At the HSE06 level, the tetragonal polymorph of HfO₂ (P42/nmc) with 3.12% of its cation sites taken by Sr and 6.25% by Nb (stress-free, one quasi-random Hf29Nb2SrO64 cell) (remark: not checked against measurements; the tetragonal cell is distorted, and is tetragonal only on average) shows a pseudocubic short-axis length of 5.089 Å, an intermediate edge length of the pseudocubic cell of 5.096 Å and a max(a_pc, b_pc, c_pc) of 5.167 Å. At the r2SCAN+rVV10 level, Zn_5 cluster on the bare buckled-dimer Ge(100) surface in its p(2×2) cell (lowest heaped or upright form) shows a shortest intracluster Zn–Zn distance of 2.40 Å, a shortest bond length to surface Ge of 2.42 Å, a cluster net charge from Bader analysis of 0.81 e, a Hirshfeld-partitioned net spin moment on the supported cluster of 0.0 μ_B and a binding energy of the cluster to the surface, relative to the free cluster in the same frozen geometry (positive if bound) of 5.44 eV. At the HSE06 level, a B–O defect pair (B_{Si}–O_{N}) in sinoite (Si₂N₂O) (in its lowest form at each charge) (remark: the pair may not be bound; not checked against measurements) shows a defect relaxation volume in charge state -2 at E_F = E_VBM of 1.5 Å³, a trace of the relaxation volume tensor for q = -2, E_F at the CBM of -17.1 Å³, a slope of defect formation energy vs. (001) biaxial tensile strain, charge state -2, Fermi level at VBM of -158 meV/% and a strain derivative of the defect formation energy under uniaxial tension along [100], charge state -2, Fermi level at the VBM of -51 meV/%. At the DD-PBE0 on HSE06 geometries level, a F–N defect pair (F_{O}–N_{O}) in anatase TiO₂ (space group I4₁/amd) (charge +1, spin 1/2, about Cs symmetry, nucleus: N with 3 Ti at 2.00 to 2.05 Å, part of the defect and with the most spin) (remark: this charge is never the stable one) shows an isotropic part of the nitrogen-14 hyperfine tensor of 18.2 MHz, a ¹⁴N anisotropic hyperfine constant b (A∥ = a + 2b) of 35.9 MHz, a quadrupolar coupling constant C_Q for nitrogen-14 of 5.64 MHz and a Voronoi atomic spin population ρ of 0.832 electrons. At the DD-r2SCAN level, interstitial H in rhombohedral AlLaO₃ (net spin 1 μB at charge 0 and 0 μB at charge -1) (remark: one charge is never the lowest (negative U); such values missed their lab check) shows a photon energy of vertical emission on electron capture at charge 0, if radiative of 0.39 eV, an E_abs for electron photoemission to the conduction band from q = -1 (vertical) of 3.93 eV, a vertical PL energy, valence band hole captured by the defect at q = -1 of 2.31 eV and a vertical photoionisation energy for hole release from charge state 0 of 5.85 eV. According to r2SCAN, an O atom (bonded to 3 Ga at 1.89 to 1.98 Å) in amorphous oxide of Ga and Zn in the atomic ratio 5:1 (defect-free, quenched sample 7) (remark: such values missed their lab check; a learned potential made the glass) has a ¹⁷O C_Q of 3.59 MHz and an electric field gradient asymmetry parameter of 0.16. According to r2SCAN, a Ga atom (bonded to 4 O at 1.83 to 2.01 Å) in amorphous InGaZnO_x (In/Ga/Zn molar ratio 1/4/1) (defect-free, quenched sample 7) (remark: such values missed their lab check; a learned potential made the glass; the sign means little, as η is near 1) has a nuclear quadrupole coupling constant C_Q of ⁷¹Ga of 25.4 MHz and an electric field gradient asymmetry parameter of 0.91. At the HSE06 on r2SCAN geometries level, an O atom (bonded to 3 In and 1 Zn; 3.94 Å from the defect) at an O vacancy (charge 0; the missing O was bonded to 3 In; nearest metals In at 1.6 Å, In at 2.0 Å, In at 2.4 Å, Zn at 3.1 Å and In at 3.5 Å) in amorphous In-Zn oxide (In:Zn = 2:1) (remark: such values missed their lab check; a learned potential made the glass) shows a ¹⁷O C_Q of 1.82 MHz. According to RPBE//rev-vdW-DF2, atomic F adsorbed on Al-terminated D023-ZrAl3(110) (remark: the same calculation in rev-vdW-DF2 missed its lab check on binding energies) has a Gibbs free energy change on adsorption (harmonic) at 200 °C and 10 Pa of -4.27 eV, a Gibbs free energy change on adsorption (harmonic) at 300 °C and 10 Pa of -4.06 eV and a Gibbs free energy change on adsorption (harmonic) at 400 °C and 10 Pa of -3.85 eV. At the harmonic transition-state theory on rev-vdW-DF2 level, the reaction IrCp(CO)* → Ir(CO)* + (Cp)* on Ir(100) (remark: this method missed its lab check on barriers) shows a log10 of the reverse reaction rate per site in s⁻¹ at unit coverages and 300 °C of 0.8. According to HSE06, a Ti–H defect pair (Ti_{Hf}–Hᵢ) in hafnon (HfSiO₄) (in its lowest form at each charge) (remark: the pair may not be bound; not checked against measurements) has a defect relaxation volume in charge state -2 at E_F = E_VBM of 2.8 Å³ and a trace of the relaxation volume tensor for q = -2, E_F at the CBM of -5.1 Å³. According to HSE06 on r2SCAN geometries, an O atom (bonded to 3 Ga; 2.70 Å from the defect) at an O vacancy holding one H (charge +1; as H on metal; the missing O was bonded to 3 Ga; nearest metals Ga at 1.9 Å, Ga at 2.2 Å, Ga at 2.5 Å, Ga at 3.4 Å and Ga at 3.4 Å) in amorphous oxide of In and Ga in the atomic ratio 1:5 (remark: such values missed their lab check; a learned potential made the glass; includes a lasting rearrangement of the glass) has a ¹⁷O C_Q of 5.67 MHz. According to rev-vdW-DF2, Mo(cyclo[CCHCHCHCH])Cp adsorbed on Mo/Si-terminated tetragonal MoSi2(110) (remark: an adsorbate's ring lies on the surface, and has nearly left its metal) has a net Bader charge of the adsorbate of -0.48 e, an adsorbate-induced work function change, one adsorbate per 1.61 nm² of -0.53 eV and a highest harmonic vibrational frequency of the adsorbate of 3156 1/cm. According to r2SCAN, Sr on Dy's site in Dy2O3 (space group Ia-3) (on the 8a site with 6 O neighbours at a mean 2.28 Å) has a Q_Bader(Sr), q = +1 of 1.59 e and a Q_Bader(Sr), q = -1 of 1.57 e. At the rev-vdW-DF2 level, ligand loss from adsorbed Ru(cyclo[C(CHCH₃)CHCHCHCHCH])(chd) to give Ru(chd)* and cyclo[C(CHCH₃)CHCHCHCHCH]* on Ru(0001) (chd: 1,3-cyclohexadiene) (remark: the barrier may be too low, as DFT didn't follow the whole path) shows a TS Ru···C distance (bond cleavage) of 2.83 Å, a ν‡ (magnitude of the imaginary frequency, fixed slab) of 35 1/cm, a net Bader charge of the adsorbate at the transition state of -0.67 e and a ZPE correction to E_a,fwd of 0.01 eV. At the HSE06 on r2SCAN geometries level, an O atom (bonded to 2 In and 2 Zn at 1.89 to 2.26 Å) in amorphous InGaZnO_x (In/Ga/Zn molar ratio 2/1/3) (defect-free, quenched sample 3) (remark: such values missed their lab check; a learned potential made the glass) shows a ¹⁷O C_Q of 1.15 MHz. At the r2SCAN-D4/SMD//B3LYP-D4 level, the aqueous reaction Si(OH)2(OSiH3)(CH2CH2CH2NH2) + H3PO4 → Si(OH)2(OP(O)(OH)2)(CH2CH2CH2NH2) + SiH3(OH) (undissociated molecules at 1 mol/L in pure water, no explicit solvent) (remark: checked against only a few measurements) shows a G(products) − G(reactants) at 25 °C of -44.9 kJ/mol. According to RPBE, an ordered alloy with Au on 1 of 16 Cu sites in Cu (space group Fm-3m) (neutral Cu15Au cell of symmetry Im-3m, in tension along [110], other stresses relaxed) has a true stress at 10% elongation of 3.60 GPa. According to RPBE//rev-vdW-DF2, SiHC(CH₃)(NCH₃)₂(a) → SiC(CH₃)(NCH₃)₂(a) + H(a) on the Co(0001) facet has a forward activation barrier from the adsorbed reactant of 0.09 eV. At the r2SCAN molecular dynamics level, the recoil ejection of ZrCl3 from the surface of monoclinic ZrO₂(1̄11), initially bare, with O replaced by 2 Cl at 5.3 per nm² (kick along the outward normal to the group ZrCl3 as a whole, which has 3 Zr-Cl bonds to the surface and whose Zr lies 1.59 Å below the highest atom, 1.33 nm² cell at 0 K, one trajectory after a recoil of 2.031 eV, the departing fragment being the kicked atoms with any ligands that hung on them, less any that have broken away) (remark: may be off, as the trajectory didn't conserve energy well) shows a magnetic moment within the departing fragment's atomic spheres at 38.04 fs of 0.00 μ_B, a magnetic moment within the departing fragment's atomic spheres at 98.04 fs of 0.00 μ_B, a magnetic moment within the departing fragment's atomic spheres at 257.04 fs of 0.00 μ_B and a magnetic moment within the departing fragment's atomic spheres at 410.03 fs of 0.00 μ_B. According to one-shot HSE06 on r2SCAN+rVV10 orbitals and geometries, an isolated slab with 6 metal-atom layers built from bulk ferroelectric Pca21 ZrO₂ in the (001) orientation (polar axis c, 1×2 cell, with 2 × (OH⁻ added on the positive face and H⁺ added on the negative face), doped with 2 Nd for Zr and 1 O vacancy per 53 Å² cell, dopants in the outermost cation layer at the polarization's positive face) (remark: not checked against measurements; includes a lasting rearrangement of the host; sensitive to the arrangement of H; the k-mesh can miss a band edge; 4f levels left out) has an ionization energy I at the face with positive polarization charge of 6.91 eV, an ionization energy (IE) at the face with negative polarization charge of 6.28 eV, a P+ surface electron affinity of 1.94 eV, an electron affinity (negative polarization face) of 1.31 eV and a computed band gap (counting any surface states) of 4.98 eV. According to r2SCAN+rVV10, the reaction Al* + 3 F* + NMe3(g) → Al vacancy + AlF3(NMe3)(g) at a top Al atom (originally bonded to 5 F) on (011̄2) surface of α-AlF₃ at its pentacoordinate site (1.92 nm² cell) (remark: not checked against measurements) has an overall ΔE per removed atom of 3.57 eV. At the rev-vdW-DF2 level, atomic Si adsorbed on Si-terminated NbSi2(10-12) precovered with 9.8 C per nm² (1.53 nm² cell) (remark: the surface itself rearranges; the layer rearranges into a lower form than its reference; an adsorbed state may be short-lived; the layer has a lower arrangement that the search missed; the search may have missed a lower arrangement of the layer; may include a further rebuilding of the surface; the layer is metastable) shows a net Bader charge of the adsorbate of 0.07 e, a change in work function due to adsorption of 0.07 eV and a highest harmonic vibrational frequency of the adsorbate of 292 1/cm. At the r2SCAN+rVV10 level, the band of the bend of OH bonded to two Al (mixed with the Mo-F stretch of F bonded to Mo; the 4th highest in wavenumber of 4 such; one mode per cell) at the reacting site before the step O-H* + O-MoF5* → (O)2MoF4* + HF (earlier: MoF6 binds at O-H and loses F as HF) on hydroxylated α-Al₂O₃(0001) surface with 15.3 bridging OH groups per nm² (1.4 nm² cell) (remark: less sure, as it couples to atoms that were held) shows a share of the assigned vibration in the band of 57 %.